[r2SCAN] Ni4InSn6(001) surface [I-42m, #121], film 4.7 angstroms in thickness: mean distance to the nearest neighbour = 2.630 Å, distance between the film's outermost nuclei = 4.097 Å, shortest distance between two atoms = 2.563 Å
[r2SCAN] Y2PdAg(110) surface [P4/mmm, #123], film 14.9 angstroms in thickness: mean distance to the nearest neighbour = 2.946 Å, distance between the film's outermost nuclei = 12.59 Å, shortest distance between two atoms = 2.830 Å
[PBEsol] Ca2RuRhO6(110) surface [C2/m, #12], film 11.9 angstroms in thickness: mean distance to the nearest neighbour = 1.998 Å, distance between the film's outermost nuclei = 11.01 Å, shortest distance between two atoms = 1.814 Å
[r2SCAN] LaAuN(100) surface [P4/nmm, #129], film 7.3 angstroms in thickness: mean distance to the nearest neighbour = 2.303 Å, distance between the film's outermost nuclei = 5.292 Å, shortest distance between two atoms = 2.199 Å
[r2SCAN+D3(BJ)] NbMoSe3Te [Pmn2_1, #31], 2D form, 3-layer: mean distance to the nearest neighbour = 2.584 Å, height between the outermost atoms = 16.77 Å, mean spacing of the layers = 6.607 Å
[r2SCAN+D3(BJ)] Zr2TaSnSe8 [Pm, #6], 2D form, 2-layer: mean distance to the nearest neighbour = 2.638 Å, height between the outermost atoms = 9.451 Å, mean spacing of the layers = 6.184 Å
[PBEsol] AgFeO2 (silver ferrite) [C2/c, #15], (001) slab, film 5.0 angstroms in thickness: mean distance to the nearest neighbour = 1.907 Å, distance between the film's outermost nuclei = 3.362 Å, shortest distance between two atoms = 1.828 Å
[HSE06] Cs3AuGe4(100) surface [Pmmn, #59], film 10.7 angstroms in thickness: mean distance to the nearest neighbour = 2.912 Å, distance between the film's outermost nuclei = 9.989 Å, shortest distance between two atoms = 2.539 Å
[r2SCAN] NbNi4 [Imma], (001) surface, 6.1 Å film: mean distance to the nearest neighbour = 2.430 Å, distance between the film's outermost nuclei = 4.734 Å, shortest distance between two atoms = 2.368 Å
[r2SCAN] Sc4Pt2AuAg(11-20) surface [R-3m, #166], film 11.7 angstroms in thickness: mean distance to the nearest neighbour = 2.772 Å, distance between the film's outermost nuclei = 9.502 Å, shortest distance between two atoms = 2.625 Å
[PBEsol] YAl [Cmcm], (001) surface, 4.4 Å film: mean distance to the nearest neighbour = 2.842 Å, distance between the film's outermost nuclei = 2.174 Å, shortest distance between two atoms = 2.661 Å
[HSE06] Cd3SeTe2(010) surface [Cc, #9], film 6.7 angstroms in thickness: mean distance to the nearest neighbour = 2.670 Å, distance between the film's outermost nuclei = 5.074 Å, shortest distance between two atoms = 2.597 Å
[r2SCAN] Au3InAl [P21/m], (010) surface, 6.4 Å film: mean distance to the nearest neighbour = 2.655 Å, distance between the film's outermost nuclei = 4.782 Å, shortest distance between two atoms = 2.577 Å
[r2SCAN] Nb5W4Mo(101) surface [P4/mmm, #123], film 9.4 angstroms in thickness: mean distance to the nearest neighbour = 2.686 Å, distance between the film's outermost nuclei = 8.536 Å, shortest distance between two atoms = 2.563 Å
[PBEsol] Mn2ZrGe2, (100) surface slab, film thickness ~8 Å, plane indexed on the ordered lattice, Ni replacing the outermost Mn atoms: mean distance to the nearest neighbour = 2.432 Å, height between the outermost atoms = 5.995 Å, distance from a replaced site to the nearest atom of the rest of the film = 2.318 Å
[HSE06] MgHgZnTe3(010) surface [Cm, #8], film 8.9 angstroms in thickness: mean distance to the nearest neighbour = 2.675 Å, distance between the film's outermost nuclei = 7.304 Å, shortest distance between two atoms = 2.597 Å